Computed values

Ta substituting for Ni at the Σ3 (112)[1-10] symmetric tilt grain boundary in CsCl-type NiAl, 1.24 solute atoms per nm² by r2SCAN -> nearest-neighbor Ta-Al distance (shortest) 2.54 Å, nearest-neighbor Ta-Ni distance (shortest) 2.73 Å, Bader charge qB of the Ta impurity -1.04 e, GB expansion along the plane normal, referenced to the clean GB 0.08 Å